{"compound": "ZrCoZn", "space_group": "P-62m", "method": "HSE06 hybrid DFT", "remark": "doubtful: it relaxed to a cell whose proportions differ from the given one's by over 8%", "electronic density of states near the Fermi level (within about 0.4 eV) [states/eV per atom]": 0.535}
{"compound": "AgCu2", "space_group": "C2/m", "system": "Pt at the Ag position (13-fold site), 1 of 12 replaced", "method": "HISS", "electronic density of states near the Fermi level (within about 0.4 eV) [states/eV per atom]": 0.219}
{"compound": "Y2IrPd3Ga4", "space_group": "P-4m2", "system": "Si at the Ga position (site 2 of 3), 1 of 12 replaced", "method": "BLYP", "electronic density of states near the Fermi level (within about 0.4 eV) [states/eV per atom]": 0.550}
{"compound": "IrCoNi2Al4", "space_group": "R-3m", "system": "Ru substituting for Ir, 1 in 4", "method": "DFT-LDA", "electronic density of states near the Fermi level (within about 0.4 eV) [states/eV per atom]": 0.560, "net spin magnetisation per cell [Bohr magnetons]": 0.009, "largest atomic spin magnetic moment [Bohr magnetons]": 0.002}
{"compound": "Hf3Au2CuAl3", "space_group": "P31m", "system": "neutral Al-on-Hf antisite, 27-atom cell", "method": "DFT-LDA", "electronic density of states near the Fermi level (within about 0.4 eV) [states/eV per atom]": 0.464}
{"compound": "La2Pd3CuAl4", "space_group": "P-4m2", "system": "neutral Cu-on-Pd antisite (5-fold site), 30-atom cell", "method": "SOGGA", "electronic density of states near the Fermi level (within about 0.4 eV) [states/eV per atom]": 0.719}
{"compound": "Ba2Mg4Sn3Sb", "space_group": "P-4m2", "method": "vdW-DF3-opt1", "remark": "doubtful", "electronic density of states near the Fermi level (within about 0.4 eV) [states/eV per atom]": 0.245}
{"compound": "MoPt2Si3", "space_group": "Pmc2_1", "system": "In at the Si position (next to 1 Mo, 5 Pt and 2 Si), 1 of 12 replaced", "method": "BEEF-vdW", "electronic density of states near the Fermi level (within about 0.4 eV) [states/eV per atom]": 0.234}
{"compound": "D022 NbAl3", "space_group": "I4/mmm", "system": "Bi at the Al position (site 1 of 2), 1 of 27 replaced", "method": "HISS", "electronic density of states near the Fermi level (within about 0.4 eV) [states/eV per atom]": 0.174}
{"compound": "ZrPd4Zn5", "space_group": "P4/mmm", "system": "neutral Zr vacancy, 40 atoms/cell", "method": "DFT-LDA", "electronic density of states near the Fermi level (within about 0.4 eV) [states/eV per atom]": 0.458}
{"compound": "CoPdNi3", "space_group": "Imm2", "method": "r2SCAN meta-GGA", "electronic density of states near the Fermi level (within about 0.4 eV) [states/eV per atom]": 1.031, "spin polarisation near the Fermi level [%]": -73.38, "largest atomic spin magnetic moment [Bohr magnetons]": 2.029}
{"compound": "MgLa2Ni3Sb4", "space_group": "P-4m2", "system": "neutral native Sb interstitial, 30 atoms/cell", "method": "TM", "electronic density of states near the Fermi level (within about 0.4 eV) [states/eV per atom]": 0.451}